Computed values

BaSi4O9 in P-6c2, No. 188, Pb at the Si position (4-fold site), 1 in 8
functional: HSE
unit-cell edge length a: 6.519 Å
c lattice constant: 9.590 Å
average distance from the dopant site to its 4 nearest neighbors: 2.032 Å
ΔV_atom/V_atom: 5.665 %

Sb2SSeTe, Sn at the Sb position (site 4 of 6) in a sheet, 1 in 18
functional: SCAN+rVV10
theoretical highest occupied to lowest unoccupied eigenvalue gap: 0.000 eV

CaO in P63/mmc, (10-10) surface, 10.3 Å film
functional: GGA-PBEsol
E_surf: 0.8 J/m²
observed: CaO (Fm-3m): mean surface energy = 1.37 J/m² (296 K, surface enthalpy from heat of dissolution of powder, heat of solution calorimetry)

MgZn5S5Te in P3m1, neutral Zn vacancy (site 2 of 5), 48-atom cell
functional: GGA-PBEsol
remark: doubtful
theoretical maximum gap around the Fermi energy: 1.221 eV

Al3B2P3As2 in R3m, No. 160, neutral As-on-Al antisite (next to 3 As and 1 P), 70-atom cell
functional: HSE12s
theoretical highest occupied to lowest unoccupied eigenvalue gap: 0.791 eV

Ge2Si3 in Cm, No. 8
functional: r²SCAN
unit-cell edge length a: 6.766 Å
unit cell dimension b: 3.906 Å
c lattice constant: 16.09 Å

LaYO3 (lanthanum yttrium oxide) in P6/mmm, No. 191
functional: HSE
unit-cell edge length a: 6.112 Å
c lattice constant: 6.314 Å
D_calc: 4.484 g/cm3
mean NN distance: 2.334 Å
separation of the closest pair of atoms: 2.310 Å

Sb4SiSe8 in F-43m, No. 216
functional: GGA-PBEsol
median optical transition energy: 2.924 eV

InSbO3, Ge at the In position in a sheet, 1 in 6
functional: sX-LDA
conduction band minimum below the vacuum level: 2.8 eV

BaSrCrO4 (barium strontium chromium oxide) in P21/m, No. 11, (010) surface, 11.5 Å film
functional: HSE
E_surf: 0.5 J/m²

Y2Sc3InN6 (yttrium scandium indium nitride) in Pm, No. 6, neutral Sc vacancy (site 1 of 3), 24-atom cell
functional: r²SCANh
remark: doubtful: the moment doesn't fit the electron count, so bands are partly filled on this k-mesh
theoretical maximum gap around the Fermi energy: 1.141 eV
theoretical highest occupied to lowest unoccupied eigenvalue gap: 0.000 eV
total spin moment per cell: 2.25 μ_B
largest single-site spin moment (m_max): 0.480 μ_B

Ag-Au-Al-Sn compound Ag10Au2AlSn3 in Pmm2, No. 25, far pair
functional: SCAN+rVV10
remark: doubtful
electronic DOS in a window of about ±0.4 eV centered on the Fermi energy: 0.265 states/eV per atom

Sc2Pd5Al in Pbam, Pt substituting for Pd (next to 2 Al, 7 Pd and 4 Sc), 1 in 20
functional: r²SCAN
ΔE_sub: -0.6 eV

Hg3Zn5Te8 (mercury zinc telluride) in Cm, No. 8, Al at the Zn position (site 3 of 4), 1 in 10
functional: HSE
theoretical maximum gap around the Fermi energy: 1.008 eV
theoretical highest occupied to lowest unoccupied eigenvalue gap: 0.000 eV

MgSi2O5 in Cmcm, (001) surface, 4.8 Å film
functional: r²SCAN+D3(BJ)-ATM
conduction band minimum below the vacuum level: 3.7 eV

Fe2Zr3Si4 (iron zirconium silicide) in C2/m, No. 12, (010) surface, 5.8 Å film
functional: HSE
magnetic moment: 0.6 μ_B/atom

Rb2CoI4 (rubidium cobalt iodide) in P21/m, No. 11
functional: HLE17
largest single-site spin moment (m_max): 2.393 μ_B

Ca2MnO4 (calcium manganese oxide), (010)-cut slab, about 14 Å thick (on the ordered crystal's own axes)
functional: HSE
conduction band minimum below the vacuum level: 2.8 eV

TiMoS2Se2 in P3m1, No. 156, neutral Mo vacancy, 24-atom cell
functional: EV93
remark: doubtful: the cell, or its vacuum, may be too small for this result
electronic DOS in a window of about ±0.4 eV centered on the Fermi energy: 0.449 states/eV per atom

WGe2, (101) film, about 12 Å thick
functional: HSE
E_vac − EF: 4.9 eV

Ta-Ru-Ir-Co compound TaRu3IrCo3 in P-4m2, No. 115, neutral Co vacancy (next to 4 Co, 4 Ir and 4 Ru), 32-atom cell, from the pure elements
functional: PET-OMat-S (machine-learned potential)
E_form: 1.8 eV

Hf-Zr-Rh compound Hf2Zr3Rh3 in Immm, No. 71, (100) surface, 8.5 Å film
functional: HSE
theoretical VBM–CBM gap: 0.0 eV

AgAu4Sn in C2/m
functional: r²SCAN
optical reflectivity at a wavelength of 589 nm: 73.92 %
real part of the complex refractive index at 589 nm: 1.733
k at 589 nm: 4.372
real part of the complex refractive index at 193 nm: 1.379
k at 193 nm: 1.609

CuIn4MnSe8 in R3m, neutral In interstitial, 28-atom cell
functional: GGA-PBEsol
electronic DOS in a window of about ±0.4 eV centered on the Fermi energy: 0.219 states/eV per atom
spin polarization P close to the Fermi level: 17.32 %
total spin moment per cell: 8.891 μ_B
largest single-site spin moment (m_max): 4.025 μ_B